Calculated properties

MgHgSiGeAs4 (I-4) / r2SCAN+D3(BJ) / effective mass of electrons 0.07 m_e
GaAl3Sb2As2 (Pmm2) / GGA-PBEsol / effective mass of electrons 0.08 m_e
Mg4SeO3 (Pm-3m) / mTASK / effective mass of electrons 0.32 m_e
LuZnPO (R-3m) / SCAN+rVV10 / effective mass of electrons 0.33 m_e
SnSiO4 (Pnc2) / r2SCAN+D3(BJ)-ATM / effective mass of electrons 0.30 m_e
AgAlGeO4 (I-4) / r²SCAN / effective mass of electrons 0.40 m_e
Sr2TeI2 (R-3m) / optB88-vdW / effective mass of electrons 0.62 m_e
NaLiCd2I6 (Cm) / r²SCAN / effective mass of electrons 0.34 m_e
LiCuHfBr6 (R3) / r²SCAN (remark: doubtful) / effective mass of electrons 1.72 m_e
Rb2ZnO2 (I4/mmm) / OFR2 / effective mass of electrons 0.55 m_e
CsRb3Sr2Ca2As4 (Fmm2) / GGA-PBEsol / effective mass of electrons 0.22 m_e
Sc2MoN4 (Fddd) / GGA-PBEsol / effective mass of electrons 0.35 m_e
K2OsO2BrCl3 (Fmm2) / GGA-PBEsol (remark: doubtful) / effective mass of electrons 5.13 m_e
TiSnPt2S7Te (Cm) / GGA-PBEsol (remark: doubtful: the gap is so narrow that the bands may be inverted) / effective mass of electrons 0.36 m_e
Ga4AlInAs2Sb4 (C2) / r²SCAN (remark: doubtful: the gap is so narrow that the bands may be inverted) / effective mass of electrons 0.03 m_e
AgCuIn2S2Te2 (C2) / r²SCAN / effective mass of electrons 0.06 m_e
InGa2B2As5 (R3m) / HISS+SOC / effective mass of electrons 0.13 m_e
Ba2PtO4 (Cmmm) / TASK (remark: doubtful) / effective mass of electrons 5.77 m_e
BeInAlSe4 (I-4) / GGA-PBEsol / effective mass of electrons 0.17 m_e
Al4CO4 (I-4) / HISS / effective mass of electrons 0.39 m_e
Rb2Sb2STe3 (P1) / r2SCAN+D3(BJ)-ATM / effective mass of electrons 0.71 m_e
AgInTe2O8 (C2/m) / HSE06 / effective mass of electrons 0.42 m_e
Ti2Rh2SbAs (P-4m2) / LDA (VWN) (remark: doubtful) / effective mass of electrons 0.62 m_e
Ba4N2Se (Cmcm) / r²SCAN / effective mass of electrons 0.57 m_e
Al5Sb3Te3 (Pmm2) / AM05 / effective mass of electrons 0.20 m_e
SrMg2PAs (P3m1) / r²SCAN / effective mass of electrons 0.39 m_e
CaMgGe (F-43m) / GGA-PBEsol / effective mass of electrons 0.33 m_e
AgBS2 (I-42d) / rMS-RPBEl / effective mass of electrons 0.38 m_e
Fr5CuO2Te (P4/mmm) / r²SCAN / effective mass of electrons 0.40 m_e
B5N3PAs (Imm2) / r²SCAN / effective mass of electrons 0.34 m_e
Zn3GaAlS6 (R3m) / HISS / effective mass of electrons 0.29 m_e
KGeAs (P3m1) / SCAN+rVV10 / effective mass of electrons 0.10 m_e